Simulation summary

According to the study of adsorption in HSE06 (starting from r²SCAN's structures), a Ho2NiSi3(010) slab [Fmmm, orthorhombic] has an adsorption energy of CH3 by HSE06 of -0.15 eV.